Calculated properties

Compound	System	Method	Remark	Specific resistance added to the clean boundary's [fΩ m²]	Specific resistance [fΩ m²]	Mean electron reflection probability [%]	Landauer conductance per area [×10¹⁵ S/m²]
Ta at the Σ9 (221)[1-10] symmetric tilt grain boundary in fcc Ir	substituting for Ir, 2.25 solute atoms per nm²	r2SCAN + Landauer transport	this method missed its lab check on pure metals' clean boundaries; may not be converged	0.142	0.776	60.3	0.7769
Si solute at the fcc Cu Σ7 (321)[-111] STGB	substitutional at Cu site, 4.18 solute atoms/nm²	LAK + Landauer transport	the same calculation in r2SCAN missed its lab check on pure metals' clean boundaries; may not be converged	0.202	0.365	29.4	0.8052
F at the Σ3 (112)[1-10] symmetric tilt grain boundary (coherent twin) in bcc W	substitutional at W site, 1.36 solute atoms/nm²	r2SCAN + Landauer transport	this method missed its lab check on pure metals' clean boundaries; may not be converged	0.249	1.24	51.0	0.4105
Mg_Ru substitution at the Σ3 (111)[1-10] STGB in CsCl-type RuAl	solute coverage of 6.49 nm⁻²	PBEsol + Landauer transport	the same calculation in r2SCAN missed its lab check on pure metals' clean boundaries; the solute changed the boundary's structure; may not be converged	1.9	3.40	82.5	0.2426